{"formula": "NiCo3S6", "sg": "R-3", "xc": "DFT (PBEsol)", "volume [Å³ per atom]": 14.0}
{"formula": "Al4CuCoTi2", "sg": "R-3m", "case": "+1% biaxial strain in the (11-20) plane", "xc": "DFT (PBEsol)", "volume [Å³ per atom]": 14.0}